Calculated properties

Formula, System, Functional, Remark, Result
N on O's site in amorphous In-Ga-Zn oxide (In:Ga:Zn = 2:3:1), "at an O site originally bonded to Ga at 1.91 Å, Zn at 1.95 Å, Zn at 1.98 Å, In at 2.20 Å, Fermi level at the conduction band minimum, against ½N2 and ½O2", DFT-r2SCAN, "a learned potential made the glass; not checked against measurements, and a related check on crystals missed; one site in one model; includes a lasting rearrangement of the glass", charged-state formation energy (q = +1) 5.36 eV
self-trapped holes (a peroxide at charge +2) in amorphous Ga-Zn oxide (Ga:Zn = 1:1), "on atoms within a few Å of an O site at the top of the valence band, originally bonded to Zn at 1.89 Å, Zn at 1.90 Å, Zn at 1.91 Å, Fermi level at the conduction band minimum, against the perfect film", HSE06 (relaxed in HSE06), "a learned potential made the glass; not checked against measurements, and a related check on crystals missed; one site in one model", charged-state formation energy (q = +2) 4.85 eV
C on Si's site near the interface of nitrided SiO2 on 4H-SiC(11-20), "0.9 Å into the 4H-SiC from interface 2, at a site bonded to 1 C + 2 N + 1 O, Fermi level at the VBM of 4H-SiC, against graphite and Si", DFT-r2SCAN, one site in one model; not checked against measurements, ΔHf (q = +1) 5.67 eV; ΔHf (q = 0) 5.43 eV; ΔHf (q = -1) 8.44 eV; ΔHf (q = -2) 11.88 eV
F on O's site in amorphous In-Ga-Zn oxide (In:Ga:Zn = 2:1:1), "at an O site originally bonded to Ga at 1.86 Å, Ga at 1.90 Å, In at 2.05 Å, Fermi level at the conduction band minimum, against ½F2 and ½O2", DFT-r2SCAN, a learned potential made the glass; not checked against measurements; one site in one model, charged-state formation energy (q = +1) -1.23 eV